First-principles data

Q: What does RPBE//rev-vdW-DF2 give for the bond-breaking step MoCl4* → MoCl3* + Cl* on hydrogen-precovered molybdenum (110), 10.7 H nm⁻² (slab area 1.12 × 10⁻¹⁴ cm² per cell) (remark: it may split as it lands)?
A: The E_TS − E_IS, with the adsorbed reactant as initial state is 0.24 eV.

Task: estimate the LAK on r2SCAN geometries result for an O atom (bonded to 2 In and 2 Zn; 2.44 Å from the defect) at interstitial H (charge -1; as H on metal; nearest metals Zn at 1.8 Å, In at 1.9 Å, Zn at 2.7 Å, Ga at 2.7 Å and In at 2.8 Å) in low-density non-crystalline InGaZnO4 (mass density 5.24 g/cm³) (remark: such values missed their lab check; a learned potential made the glass; usually not the lowest form at this charge; includes a lasting rearrangement of the glass).
Answer: C_Q(¹⁷O) -1.13 MHz

Task: estimate the r2SCAN+rVV10 result for the polar Pca2₁ phase of Hf0.5Zr0.5O2 with 6.25 cat.% Ge ((111) film, -2% biaxial strain, Hf15Zr15Ge2O64 SQS cell, homogeneous polarization switching via the tetragonal phase) (remark: the tetragonal structure is distorted).
Answer: mean anion displacement relative to the cations 0.507 Å and effective anion charge averaged over the switching path -1.94 e

Task: estimate the optB88-vdW//rev-vdW-DF2 result for the reaction Si3H8* + Br* → SiH3SiH2SiH2* + HBr* on Si-terminated NbSi2(10-12) (remark: the same calculation in rev-vdW-DF2 missed its lab check; only an estimate, as no saddle converged).
Answer: activation energy E_a (reference: reactants adsorbed separately) 1.57 eV

Task: estimate the LAK result for AgAuZn2 intermetallic (#225) (after r2SCAN structural relaxation).
Answer: ballistic conductance per unit area across the (001) plane 0.876 ×10¹⁵ S/m², ballistic conductance per unit area across the (110) plane 0.856 ×10¹⁵ S/m² and ballistic conductance per unit area across the (111) plane 0.887 ×10¹⁵ S/m²

Q: What does harmonic transition-state theory on rev-vdW-DF2 give for the surface reaction Al(C2H5)F2_ads → AlF2_ads + C2H5_ads at the Al/Rh-terminated (110) surface of RhAl (remark: this method missed its lab check on barriers)?
A: The base-10 logarithm of the forward reaction rate constant in s⁻¹ at 200 °C is 5.0, the base-10 logarithm of the forward reaction rate constant in s⁻¹ at 300 °C is 6.2, the base-10 logarithm of the forward reaction rate constant in s⁻¹ at 400 °C is 7.1, the 300 °C reverse rate constant per site at unit coverages, log10(k/s⁻¹) is 6.3 and the log10 of the reactive sticking probability at 300 °C is 0.0.

Task: estimate the ωB97M(2) with measured sublimation enthalpies result for the reaction Ir(EtCp)(cod)(g) + 67/4 O2(g) → Ir(s) + 15 CO2(g) + 7 H2(g) + 7/2 H2O(g) (cod: 1,5-cyclooctadiene) (remark: the same calculation in ωB97M-V missed its lab check).
Answer: reaction enthalpy at 298 K -69.40 eV

Task: estimate the harmonic transition-state theory on rev-vdW-DF2 result for the reaction Al(CH3)3Cl* + RuCl(CO)3* → Ru(CH3)Cl(CO)3* + Al(CH3)2Cl* on Al-terminated RuAl(100) (remark: this method missed its lab check on barriers).
Answer: 300 °C reverse rate constant per site at unit coverages, log10(k/s⁻¹) 8.3

Task: estimate the vdW-DF2 result for atomic F adsorbed on bare WC(0001), ending in W (coverage of 1.14 × 10¹⁴ cm⁻²).
Answer: shortest adsorbate–surface F–W distance 2.27 Å

Q: What does transition-state theory on optB88-vdW//r2SCAN+rVV10 give for the reaction HfCp2Me2 → Hf(C5H5)2Me* + Me* (HfCp2Me2 = bis(cyclopentadienyl)dimethylhafnium) at a full inhibitor layer of 3-hexyne (bound by hexyne → C6H9* + ½ H2; 3.4 per nm²) on clean (110) facet of W (at a gas pressure of 10 Pa, in a 1.48 nm² simulation cell) (remark: not checked against measurements; a product has no bond to the surface, and might desorb; with estimated vibrations)?
A: The log10 of net reaction events per site per second at 150 °C, disregarding competing reactions is -29.8, the log10 of net reaction events per site per second at 250 °C, disregarding competing reactions is -25.0 and the log10 of net reaction events per site per second at 350 °C, disregarding competing reactions is -23.0.

Task: estimate the scalar-relativistic Hartree-Fock result for an isolated pair of neutral P and S atoms (lowest electronic state found, relative to the separate atoms) (remark: not checked against measurements).
Answer: E_int at R = 0.125 Å 12011.0 eV, E_int at R = 0.15 Å 8779.1 eV, E_int at R = 0.2 Å 5083.4 eV, E_int at R = 0.25 Å 3197.4 eV, E_int at R = 0.3 Å 2165.0 eV and E_int at R = 0.35 Å 1566.7 eV

Q: What does ωB97M-V//ωB97X-D3(BJ) give for the gas-phase ligand exchange AlH(CH3)2 + SiH2Cl2 → Al(CH3)2Cl + SiH3Cl (remark: not checked against measurements)?
A: The ΔH_rxn at 298 K is -77.9 kJ mol⁻¹, the Gibbs free energy change for the reaction at 100 °C and 1 bar is -76.4 kJ mol⁻¹, the Gibbs free energy change for the reaction at 200 °C and 1 bar is -75.8 kJ mol⁻¹, the Gibbs free energy change for the reaction at 300 °C and 1 bar is -75.3 kJ mol⁻¹ and the Gibbs free energy change for the reaction at 400 °C and 1 bar is -74.6 kJ mol⁻¹.

Q: What does HSE06 give for Sb on Hf's site in HfSiO4 (I41/amd) (in its lowest form at each charge) (remark: not checked against measurements)?
A: The Ω_rel for q = -1 with E_F at the valence-band maximum is 11.4 Å3, the relaxation volume in charge state -1 with the Fermi level at the conduction band minimum is 7.4 Å3, the strain derivative of the defect formation energy, dE_f/dε, for biaxial tension in the (001) plane, q = -1, E_F at the VBM is -215 meV/% and the dE_f/dε (uniaxial stress ∥ [100], tensile ε > 0, q = -1, E_F = E_VBM) is -102 meV/%.

Q: What does r2SCAN+rVV10 give for acetic acid adsorbed on bare TiN(111), ending in Ti (adsorbed without dissociation, 1.08/nm²) (remark: the slab's magnetism is unchecked; the slab's magnetism is probably much exaggerated; at best metastable, as a reacted form is lower in r2SCAN+rVV10)?
A: The shortest adsorbate–surface O–Ti distance is 2.05 Å, the shortest adsorbate–surface C–Ti distance is 2.14 Å, the largest C-O bond length change upon adsorption is 0.218 Å, the largest C-H bond length change upon adsorption is 0.014 Å and the largest Δr(C–C) upon adsorption is -0.009 Å.

Q: What does r2SCAN give for C2/m β-Ga2O3 with 4.17% Sb-for-Ga substitution (1.6×10²¹ dopants per cm³) (periodic array of neutral dopants, site beside 6 O, at the undoped r2SCAN lattice, lowest competing form, moved to the site beside 4 O, site symmetry 1) (remark: not checked against measurements)?
A: The energy relative to the preferred form with site symmetry m is 0.28 eV, the avg. NN bond length at the Sb atom is 2.037 Å, the minimum nearest-neighbour distance of Sb is 1.988 Å, the largest distance from Sb to a nearest neighbor is 2.094 Å and the displacement Δr of Sb relative to the host lattice site is 0.39 Å.

Task: estimate the r2SCAN-D4//ωB97X-D3(BJ) result for gaseous ClO2 (name: chlorine dioxide) (remark: this method's mean absolute error is over its lab check's limit).
Answer: electron affinity (adiabatic) 1.84 eV

Q: What does PBEsol give for randomly placed Ru atoms on Si sites in RuSi (Pm-3m) (6.1 per 100 lattice sites, or 12% of the Si sites)?
A: The smallest nearest-neighbour separation between silicon atoms is 2.67 Å, the closest Si···Ru contact is 2.30 Å and the smallest nearest-neighbour separation between ruthenium atoms is 2.44 Å.

Task: estimate the r2SCAN+rVV10 result for the band of the umbrella of SiH3 bonded to O (one mode per cell) at the reacting site after the step O-H* + SiH3(NiPr2) → O-SiH3* + HNiPr2 on OH-terminated amorphous SiO2 (4.1 OH nm⁻²) (computational cell 1.5 nm² in area) (remark: one small patch, and a learned potential made the glass; the product may have lower forms).
Answer: proportion of the band due to the named motion 54 %

Task: estimate the ωB97X-D3(BJ) result for the silylation channel of the gas-phase MoI4 + SiH4 reaction leading to Mo(SiH3)I3 + HI.
Answer: entropy of reaction at 298 K and 1 bar 21.0 J/(mol K) and reaction zero-point energy change ΔE_ZPE -3.8 kJ mol⁻¹

Task: estimate the a collision-limit estimate on r2SCAN-D4//PBE0-D3(BJ) result for the gas-phase reaction VCl → V + Cl (remark: not checked against measurements; a ground state's spin is unsure).
Answer: log10 of an upper bound on the high-pressure rate constant in s⁻¹ at 200 °C -38.3, log10 of an upper bound on the high-pressure rate constant in s⁻¹ at 300 °C -29.0 and log10 of an upper bound on the high-pressure rate constant in s⁻¹ at 400 °C -22.5

Task: estimate the RPBE//r2SCAN+rVV10 result for the ligand transfer F* + Hacac → acac* + HF, which hands acac to the added Al atom (originally bonded to 5 F) on α-AlF3(01-12) + 1 AlF3 (periodic surface cell, 1.92 nm² in area) (remark: r2SCAN+rVV10 missed its lab check on barriers; a higher saddle may lie on the way; a lower path may exist; the barrier may be largely the molecule's release from another site; the saddle may be that of another motion; this method's largest rise lies between other states).
Answer: activation energy from the adsorbed state 1.34 eV, saddle-point energy relative to the separated reactants 0.42 eV, activation energy of the reverse reaction, measured from the adsorbed products 0.41 eV and overall barrier including desorption (largest rise from any state to a later one) 1.41 eV

Task: estimate the transition-state theory on rev-vdW-DF2//r2SCAN+rVV10 result for the reaction [CH3O]* + Hf(NMe2)4 → NMe2* + [CH3O]Hf(NMe2)3 (Hf(NMe2)4 = tetrakis(dimethylamido)hafnium) at a full inhibitor layer of trimethoxy(propyl)silane (bound by Si(nPr)(OMe)3 → SiC5H13O2* + CH3O*; 1.3 per nm²) on bare C54-TiSi2(001) (1.57 nm² cell, gas at 10 Pa) (remark: not checked against measurements; a higher saddle may lie on the way; an unconfirmed saddle; the slab has a lower form; with estimated vibrations).
Answer: log10 of the rate constant from the adsorbed state in s⁻¹ at 250 °C -3.6

Task: estimate the LAK + Boltzmann transport with a constant mean free path result for NbRh intermetallic (#51) (r2SCAN-optimized geometry with lattice parameters b < c < a) (remark: the same calculation in r2SCAN missed its lab check).
Answer: n_H(295 K) from the magnitude of the mean Hall coefficient 5.90 ×10²² cm⁻³ and μ_H/λ at 295 K (mean free path λ in nm) 1.28 cm²/(V s)

Task: estimate the ωB97M-V//ωB97X-D3(BJ) result for the gas-phase dissociation HNEtMe⁺ → NEtMe + H⁺ (parent molecule: ethylmethylamine) (remark: not checked against measurements).
Answer: E_diss at 0 K 9.31 eV

Q: What does DD-r2SCAN give for Au_Si–H_i in silicon (net spin moment: 1 μB for charge -1, 0 μB for charge -2)?
A: The mass-weighted atomic displacement between the relaxed -1 and -2 charge states is 2.27 amu^½ Å and the max. atomic displacement, -1/-2 is 0.33 Å.

Q: What does r2SCAN give for an O atom (bonded to 1 In and 3 Zn; 3.02 Å from the defect) at an O vacancy holding one H (charge +1; as H on metal; the missing O was bonded to 2 In and 2 Zn; nearest metals In at 2.1 Å, Zn at 2.2 Å, In at 2.5 Å, Zn at 2.7 Å and Zn at 2.7 Å) in amorphous In-Zn-O with In:Zn = 1:3 (remark: such values missed their lab check; a learned potential made the glass)?
A: The C_Q(¹⁷O) is 1.08 MHz and the quadrupolar asymmetry is 0.82.

Q: What does r2SCAN+rVV10 give for an MFM capacitor at 0 V (ferroelectric: tetragonal P4mm KNbO3 (001), both electrodes: Ir (001)) (17 cation planes thick, ending in KO, fcc Ir strained to fit the film, abrupt single-domain model, planes counted from the interface that the polarization points away from) (remark: not checked against measurements)?
A: The Fermi-level density of states of cation layer 7 is 4.6e-06 per eV per cation, the Fermi-level density of states of cation layer 8 is 5.1e-05 per eV per cation, the Fermi-level density of states of cation layer 9 is 1.3e-06 per eV per cation, the Fermi-level density of states of cation layer 10 is 0.00012 per eV per cation, the Fermi-level density of states of cation layer 11 is 5.9e-06 per eV per cation and the Fermi-level density of states of cation layer 12 is 0.00099 per eV per cation.

Task: estimate the PBE0-D3(BJ) on r2SCAN+rVV10 geometries result for the reaction Al-N + HCl → Al-Cl + H-N of one molecule with one Al-N bond in AlN (amorphous) (lowest value found among bonds of this type) (remark: the same calculation in r2SCAN+rVV10 missed its lab check on reaction energies; a learned potential made the glass; the search is unsure in glasses with a metal; the attacked bond doesn't fully break).
Answer: E(product) − E(empty glass) − E(free molecule) -1.08 eV

Q: What does PBE0-D3(BJ)//ωB97X-D3(BJ) give for the gas-phase dissociative ionization e⁻ + ZnMe(SH) → ZnMe + SH⁺ + 2 e⁻ (remark: not checked against measurements)?
A: The thermodynamic threshold (T = 0 K) is 14.00 eV.

Q: What does r2SCAN+rVV10 give for a shorted capacitor of wurtzite AlN (0001) between Pt(111) electrodes (16 cation planes thick, fcc Pt strained to fit the film, abrupt single-domain model, planes counted from the interface that the polarization points away from) (remark: not checked against measurements; an electrode reconstructed)?
A: The Fermi-level density of states of cation layer 7 is 3e-08 per eV per cation, the Fermi-level density of states of cation layer 8 is 3.2e-08 per eV per cation, the Fermi-level density of states of cation layer 9 is 1.4e-07 per eV per cation, the Fermi-level density of states of cation layer 10 is 6.5e-07 per eV per cation, the Fermi-level density of states of cation layer 11 is 3.1e-06 per eV per cation and the Fermi-level density of states of cation layer 12 is 1.7e-05 per eV per cation.

Task: estimate the r2SCAN result for the Σ51 (117)[1-10] symmetric tilt grain boundary in CsCl-type NiAl.
Answer: maximum interstitial hole radius (hole center to nearest nucleus) 2.01 Å

Task: estimate the harmonic transition-state theory on RPBE//rev-vdW-DF2 result for the reaction Cu(CH3)* + H* → Cu* + CH4* on Al-terminated θ-CuAl2(001) (remark: the saddle is only one stage's, and another may be higher; a lower minimum lies just before the saddle; DFT didn't follow the whole path).
Answer: log10 of the site-normalized forward rate constant in s⁻¹ at unit coverages, 200 °C 4.3, log10 of the site-normalized forward rate constant in s⁻¹ at unit coverages, 300 °C 5.7 and log10 of the site-normalized forward rate constant in s⁻¹ at unit coverages, 400 °C 6.8